[r2SCAN+rVV10] Gd-doped m-Hf0.5Zr0.5O2 (P21/c), 6.25 cat% Gd, with 1.56% compensating O vacancies, epitaxially strained to the (001) plane of the polar phase at +1% biaxial strain, in its own lowest-energy orientation, single Hf15Zr15Gd2O63 SQS: mean Bader charge of Gd = 2.20 e, mean Bader charge of Hf = 2.72 e, mean Bader charge of Zr = 2.68 e, mean Bader charge of O = -1.35 e